First-principles data

orthorhombic TiIrCu (space group Cmcm, No. 63); DFT-r2SCAN; worst-axis ρ0λ: 17.3 ×10⁻¹⁶ Ω m²
tetragonal Y2Cu4Zn3Al (space group P-4m2, No. 115); DFT-r2SCAN (remark: metallic, and in good metals electrons carry most of the heat); B/G: 4.29; longitudinal wave speed cL: 4.45 km s⁻¹; transverse acoustic velocity: 1.88 km s⁻¹; Debye sound velocity vD: 2.12 km s⁻¹; TD: 247 K; minimum lattice thermal conductivity: 0.70 W/(m·K)
orthorhombic Mg5Pt6Sn (space group Cmmm, No. 65); DFT-r2SCAN; shear modulus: 69.4 GPa; Young's modulus E: 179 GPa; Poisson's ratio: 0.29; ρ: 12.3 g cm⁻³; B: 144 GPa; elastic anisotropy index Aᵁ: 0.40
hexagonal YAu4Zn6 (space group P-6m2, No. 187); DFT-r2SCAN; Y 4d partial density of states at the Fermi level per eV per Y atom: 1.04; Au 5d partial density of states at the Fermi level per eV per Au atom: 0.072; Zn 3d partial density of states at the Fermi level per eV per Zn atom: 0.006